SiO2 on Si(001), Si dangling bond (backed by three Si, a centre of the Pb family) near the interface, 0.9 Å into the Si from interface 1, total charge +1, reaction: Si-H + H on an anion → bare Si + H2 | r2SCAN + transition-state theory with a kT/h prefactor (remark: one path at one site in one model; the H2 is bound to the site; may include a change elsewhere in the stack; the same calculation in HSE06 missed its lab check) | log10 of the zero-point-corrected reverse rate per second (at 125 °C): 8.1 | log10 of the zero-point-corrected reverse rate per second (at 400 °C): 10.3
vacant O site near the boundary between non-crystalline SiO₂ and non-crystalline InGaZnO₄ (model 2), 1.8 Å into the amorphous SiO2 from interface 1, total charge 0, reaction: Si-Si + a free H atom → Si• + H-Si, or a bridge of H | HSE06 + transition-state theory with a kT/h prefactor (remark: one path at one site in one model; may include a change elsewhere in the stack; not checked against measurements) | log10 of the zero-point-corrected reverse rate per second (at 125 °C): -16.6 | log10 of the zero-point-corrected reverse rate per second (at 400 °C): -4.3
dangling bond of N3≡Ga• type near the SiO₂ interface with both polar faces of Al₀.₂₅Ga₀.₇₅N, 0.6 Å into the Al0.25Ga0.75N from interface 1, the metal face, (0001), of Al0.25Ga0.75N against SiO2, total charge 0, reaction: Ga• + HCl → Ga-Cl + H | HISS + transition-state theory with a kT/h prefactor (remark: one path at one site in one model; the released atom ends up bonded, not free; an end point may not be fully relaxed; may include a change elsewhere in the stack; more than one step, with one saddle converged; not checked against measurements) | log10 of the zero-point-corrected reverse rate per second (at 125 °C): 2.0 | log10 of the zero-point-corrected reverse rate per second (at 400 °C): 6.7
non-defect O atom near the interface of a-In₃GaZn₂O₈ with an a-HfO₂ overlayer, 1.7 Å into the amorphous In3GaZn2O8 from interface 1, total charge +1, reaction: O-H → H on another O, sought towards the channel's middle | HSE06 + transition-state theory with a kT/h prefactor (remark: one path at one site in one model; the products have a lower arrangement; not checked against measurements) | log10 of the zero-point-corrected reverse rate per second (at 125 °C): 8.8 | log10 of the zero-point-corrected reverse rate per second (at 400 °C): 10.7